First-principles data

Calculations on BaP<sub>2</sub>TeO<sub>8</sub> in #155 with r²SCAN shifted to the HSE06 gap yield a refractive index at long wavelengths of 1.91, an electronic permittivity of 3.66, a refractive index at 589 nm of 1.97, a birefringence at long wavelengths of 0.048, a birefringence at 589 nm of 0.042 and a Abbe number of 22.

With r²SCAN+rVV10 shifted to the HSE06 gap, we obtain for In<sub>7</sub>AlSb<sub>8</sub> in #216 a refractive index at long wavelengths of 3.65, an electronic permittivity of 13.3, a refractive index at 589 nm of 4.90, an onset of direct absorption at 1 per μm of 0.66 eV, a calculated onset above band gap of 0.07 eV and an onset of direct absorption at 10 per μm of 1.86 eV.

Calculations on AcBi<sub>2</sub>O<sub>4</sub>At in #123 with r²SCAN shifted to the HSE06 gap + SOC yield a refractive index at long wavelengths of 3.03, an electronic permittivity of 9.18, a refractive index at 589 nm of 2.74, a birefringence at long wavelengths of 0.679, a birefringence at 589 nm of 0.036 and an onset of direct absorption at 1 per μm of 0.55 eV.

With r²SCAN+rVV10 shifted to the HSE06 gap, we obtain for Mg<sub>2</sub>MnTe<sub>3</sub> in #9 a refractive index at long wavelengths of 2.31, an electronic permittivity of 5.34, a refractive index at 589 nm of 2.45, a birefringence at long wavelengths of 0.013, a birefringence at 589 nm of 0.022 and a Abbe number of 12.

Calculations on RbHo(SO<sub>4</sub>)<sub>2</sub> in #147 with r²SCAN shifted to the HSE06 gap yield a refractive index at long wavelengths of 1.55, an electronic permittivity of 2.41, a refractive index at 589 nm of 1.56, a birefringence at long wavelengths of 0.017, a birefringence at 589 nm of 0.018 and a Abbe number of 74.

Calculations on C<sub>18</sub>H<sub>42</sub>N<sub>4</sub>O<sub>4</sub> in #2 with r²SCAN+rVV10 shifted to the HSE06 gap yield a refractive index at long wavelengths of 1.59, an electronic permittivity of 2.53, a refractive index at 589 nm of 1.60, a birefringence at long wavelengths of 0.058, a birefringence at 589 nm of 0.061 and a Abbe number of 65.

Calculations on lithium molybdate in #148 with r²SCAN shifted to the HSE06 gap yield a refractive index at long wavelengths of 1.82, an electronic permittivity of 3.31, a refractive index at 589 nm of 1.86, a birefringence at long wavelengths of 0.006, a birefringence at 589 nm of 0.006 and a Abbe number of 32.

With r²SCAN shifted to the HSE06 gap, we obtain for Lu2CdS4 in Fd-3m a refractive index at long wavelengths of 2.35, an electronic permittivity of 5.54, a refractive index at 589 nm of 2.50, an onset of direct absorption at 1 per μm of 2.42 eV, a calculated onset above band gap of 0.28 eV and an onset of direct absorption at 10 per μm of 4.02 eV.

Calculations on Ba<sub>2</sub>Zn<sub>2</sub>O<sub>2</sub>TeSe in #156 with r²SCAN shifted to the HSE06 gap yield a refractive index at long wavelengths of 2.27, an electronic permittivity of 5.16, a refractive index at 589 nm of 2.41, a birefringence at long wavelengths of 0.212, a birefringence at 589 nm of 0.291 and an onset of direct absorption at 1 per μm of 3.02 eV.

With r²SCAN shifted to the HSE06 gap, we obtain for HgWO<sub>3</sub>F<sub>2</sub> in #11 a refractive index at long wavelengths of 1.92, an electronic permittivity of 3.70, a refractive index at 589 nm of 1.97, a birefringence at long wavelengths of 0.122, a birefringence at 589 nm of 0.137 and a Abbe number of 28.

Calculations on C<sub>13</sub>H<sub>15</sub>ClN<sub>2</sub>O<sub>6</sub> in #4 with r²SCAN+rVV10 shifted to the HSE06 gap yield a refractive index at long wavelengths of 1.74, an electronic permittivity of 3.02, a refractive index at 589 nm of 1.80, a birefringence at long wavelengths of 0.146, a birefringence at 589 nm of 0.179 and a Abbe number of 11.

With r²SCAN+U shifted to the HSE06 gap, we obtain for usovite-type Ba<sub>2</sub>CaCuCr<sub>2</sub>F<sub>14</sub> a refractive index at long wavelengths of 1.52, an electronic permittivity of 2.33, a refractive index at 589 nm of 1.53, a birefringence at long wavelengths of 0.008, a birefringence at 589 nm of 0.008 and a Abbe number of 79.

Calculations on Ba<sub>3</sub>ZrSn<sub>2</sub>O<sub>9</sub> in #164 with r²SCAN shifted to the HSE06 gap yield a refractive index at long wavelengths of 1.99, an electronic permittivity of 3.97, a refractive index at 589 nm of 2.03, a birefringence at long wavelengths of 0.001, a birefringence at 589 nm of 0.002 and a Abbe number of 40.

With r²SCAN+rVV10 shifted to the HSE06 gap, we obtain for C<sub>10</sub>H<sub>10</sub>S<sub>8</sub> in #2 a refractive index at long wavelengths of 2.01, an electronic permittivity of 4.05, a refractive index at 589 nm of 2.13, a birefringence at long wavelengths of 0.456, a birefringence at 589 nm of 0.571 and an onset of direct absorption at 1 per μm of 2.68 eV.

With r²SCAN+rVV10 shifted to the HSE06 gap, we obtain for Tl2DyGaI6 in R3 a refractive index at long wavelengths of 2.25, an electronic permittivity of 5.04, a refractive index at 589 nm of 2.39, a birefringence at long wavelengths of 0.068, a birefringence at 589 nm of 0.084 and a Abbe number of 11.

With r²SCAN+rVV10 shifted to the HSE06 gap, we obtain for BaCeAgSe3 in Cmcm a refractive index at long wavelengths of 2.36, an electronic permittivity of 5.55, a refractive index at 589 nm of 2.46, a birefringence at long wavelengths of 0.055, a birefringence at 589 nm of 0.064 and an onset of direct absorption at 1 per μm of 2.71 eV.